At the r²SCAN ΔSCF on r²SCAN+rVV10 geometries level, a C atom (in C2H6N; bonded to 3 H and N; C-N 1.47 Å; one of 2 alike) of reacted Sn(NMe2)4 (split into C4H12N2Sn (with no bond to the surface), C2H6N (on Si) and C3H9N (with CH3 from the slab, with no bond to the surface)) on α-cristobalite SiO₂(101) surface with 2.4 OSi(CH3)3 and 2.4 OH groups per nm² (surface coverage 0.61 nm⁻²) (remark: not checked against measurements; one of several forms of this termination; other products may be lower) shows a core-level C 1s binding-energy shift (relative to C bonded to 3 H and N in gaseous Sn(NMe2)4) of -1.33 eV, an initial-state part of the C 1s shift (relative to C bonded to 3 H and N in gaseous Sn(NMe2)4) of -0.39 eV and a final-state (screening) part of the C 1s shift (relative to C bonded to 3 H and N in gaseous Sn(NMe2)4) of -0.94 eV.